crystal  system  method  remark  result
initially bare ZrN(100), after adsorbing 9.5 O per nm²  0.84 nm² cell  r²SCAN+rVV10  a rebuilt layer, which a real surface needn't reach; from a provisional projection; the slab may be too thin  initial-state average ICOHP of the back bonds to N left unbroken, for surface Zr that gains 3 added O neighbours -3.58 eV; avg. ICOHP (Zr–N back bonds, intact), after modification, surface Zr bound to 3 added O -3.97 eV
GaN(0001) surface precovered with 3/4 ML NH2 and 1/4 ML NH3 atop Ga, with 3.8 HF per nm² then adsorbed  1.05 nm² cell  r²SCAN+rVV10  from a provisional projection; the polar slab has an unscreened field  initial-state average ICOHP of the back bonds to N left unbroken, for surface Ga that gains 1 added F neighbours -5.63 eV; avg. ICOHP (Ga–N back bonds, intact), after modification, surface Ga bound to 1 added F -5.89 eV
β-phase Si3N4(10-10) with 4.5 NH2 and 4.5 NH per nm² and 3.0 HCl per nm² adsorbed on it  1.32 nm² cell  r²SCAN+rVV10  from a provisional projection  initial-state average ICOHP of the back bonds to N left unbroken, for surface Si that gains 1 added Cl neighbours -8.15 eV; avg. ICOHP (Si–N back bonds, intact), after modification, surface Si bound to 1 added Cl -8.23 eV